Calculations on loss of a C atom from CCHC(C)CHC* to the Ru(10$\bar{1}$1) surface, leaving CCHCCHC* + C* with harmonic transition-state theory on RPBE//rev-vdW-DF2 yield a log10 of the forward rate constant in s⁻¹ (200 °C) of -3.3, a log10 of the forward rate constant in s⁻¹ (300 °C) of -0.3, a log10 of the forward rate constant in s⁻¹ (400 °C) of 1.8 and a log10 of the backward rate constant in s⁻¹ (300 °C, per site at unit coverages) of -2.2.
Calculations on ligand dissociation (Al(CH$_3$CH(CH$_2$)CH$_3$)3F* → Al(CH$_3$CH(CH$_2$)CH$_3$)2F* + CH$_3$CH(CH$_2$)CH$_3$*) on the Al/Ir termination of IrAl(110) with harmonic transition-state theory on rev-vdW-DF2 (remark: this method missed its lab check on barriers; a bond is so stretched that an adsorbate may be little more than its pieces; the barrier may be far too high, as the path may not begin at the reactant's lowest pose; the path may not begin at the reactant's pose) yield a log10 of the forward rate constant in s⁻¹ (200 °C) of 5.8, a log10 of the forward rate constant in s⁻¹ (300 °C) of 7.2, a log10 of the forward rate constant in s⁻¹ (400 °C) of 8.1 and a log10 of the backward rate constant in s⁻¹ (300 °C, per site at unit coverages) of -3.3.
Calculations on loss of one H atom from adsorbed SiH$_3$OCH(CH$_3$)$_2$ to the surface, forming SiH$_2$OCH(CH$_3$)$_2$* and H*, on Si-terminated TiSi$_2$ (C54) (111) with harmonic transition-state theory on rev-vdW-DF2 (remark: this method missed its lab check on barriers) yield a log10 of the forward rate constant in s⁻¹ (200 °C) of 11.4, a log10 of the forward rate constant in s⁻¹ (300 °C) of 11.6, a log10 of the forward rate constant in s⁻¹ (400 °C) of 11.7, a log10 of the backward rate constant in s⁻¹ (300 °C, per site at unit coverages) of 7.3 and a log10 of the reaction probability per collision from the gas (300 °C) of -0.4.
With harmonic transition-state theory on RPBE//rev-vdW-DF2, we obtain for the reaction Al(CH3CH(CH2)CH3)3Cl* → Al(CH3CH(CH2)CH3)2Cl* + CH3CH(CH2)CH3* on Al-terminated θ-CuAl2(001) (remark: only an estimate, as no saddle converged) a log10 of the forward rate constant in s⁻¹ (200 °C) of 10.7, a log10 of the forward rate constant in s⁻¹ (300 °C) of 11.2, a log10 of the forward rate constant in s⁻¹ (400 °C) of 11.6 and a log10 of the backward rate constant in s⁻¹ (300 °C, per site at unit coverages) of 6.0.
Calculations on the N$_2$H$_4$* → 2 NH$_2$* step on Ir(111) bearing an adlayer of 7.8 NH/nm² (1.03 nm² cell) with harmonic transition-state theory on optB88-vdW//rev-vdW-DF2 (remark: the same calculation in rev-vdW-DF2 missed its lab check on clean surfaces' barriers; the layer rearranges into a higher form than its reference, and a lower one may exist; the barrier may be too high, as the path starts above the reactants' lowest state) yield a log10 of the forward rate constant in s⁻¹ (200 °C) of 6.8, a log10 of the forward rate constant in s⁻¹ (300 °C) of 7.7 and a log10 of the forward rate constant in s⁻¹ (400 °C) of 8.4.
Calculations on the elementary step CH$_3$C(CH$_2$)C(CH$_2$)CH$_2$* + * → CH$_2$C(CH$_2$)C(CH$_2$)CH$_2$* + H* on RuAl(100) with Al termination with harmonic transition-state theory on optB88-vdW//rev-vdW-DF2 (remark: the same calculation in rev-vdW-DF2 missed its lab check on barriers; the barrier may be too low, as DFT didn't follow the whole path) yield a log10 of the forward rate constant in s⁻¹ (200 °C) of 4.1, a log10 of the forward rate constant in s⁻¹ (300 °C) of 5.6, a log10 of the forward rate constant in s⁻¹ (400 °C) of 6.7 and a log10 of the backward rate constant in s⁻¹ (300 °C, per site at unit coverages) of 2.9.
With harmonic transition-state theory on r2SCAN+rVV10//rev-vdW-DF2, we obtain for the surface reaction ScCp2Cl(ads) + AlH$_3$(ads) → ScCp2(ads) + AlH$_3$Cl(ads) on Al/Sc-terminated Al$_3$Sc(111) (remark: the same calculation in rev-vdW-DF2 missed its lab check on barriers; a lower path, on which other bonds change too, may exist; only an estimate, as no saddle converged) a log10 of the forward rate constant in s⁻¹ (200 °C, per site at unit coverages) of 5.3, a log10 of the forward rate constant in s⁻¹ (300 °C, per site at unit coverages) of 6.5, a log10 of the forward rate constant in s⁻¹ (400 °C, per site at unit coverages) of 7.4 and a log10 of the backward rate constant in s⁻¹ (300 °C, per site at unit coverages) of 10.5.
With harmonic transition-state theory on rev-vdW-DF2, we obtain for the elementary step *SiCl$_2$OC(CH$_3$)(CHC(CH$_3$)(O)) → *acac + *SiCl$_2$ over IrSi(011) (Si-terminated, cell with b < a < c) (acac: acetylacetonate) (remark: this method missed its lab check on barriers) a log10 of the forward rate constant in s⁻¹ (200 °C) of 4.9, a log10 of the forward rate constant in s⁻¹ (300 °C) of 6.3, a log10 of the forward rate constant in s⁻¹ (400 °C) of 7.3 and a log10 of the backward rate constant in s⁻¹ (300 °C, per site at unit coverages) of 4.5.